DFT results

[DFT-r2SCAN] HfO2 (Pca2_1), under biaxial strain of -3% in the (001) plane: lowest optical phonon at the zone centre (negative if imaginary) = 129.3 cm⁻¹, mean lattice thermal conductivity at 300 K = 15.37 W/(m K), mean lattice thermal conductivity at 300 K with a single isotope of each element = 15.43 W/(m K) [experiment: unstrained HfO2 (phase not stated): thermal conductivity = 1.67 W/(m K) (311 K)]
[PET-OMat-S (machine-learned potential)] CaIn3 (Pm-3m) (remark: without LO-TO splitting): highest zone-center phonon = 171 cm-1
[DFT-r2SCAN] FeNi5 (Cmmm), on the lattice of PdNi5: lowest optical phonon at the zone centre (negative if imaginary) = 169.4 cm⁻¹
[r2SCAN+D3(BJ)] Al2B (P63/mmc): calculated band gap = 0.00 eV